Simulation summary

* gaseous W(OMe)⁺, quintet, cation of: methoxotungsten: ωB97X-D3(BJ) W Hirshfeld charge 0.89 e, q$_{Hirshfeld}$(OMe) 0.11 e, spin population (Hirshfeld) of the tungsten atom 3.92, Hirshfeld ρ$_{spin}$(OCH₃) 0.08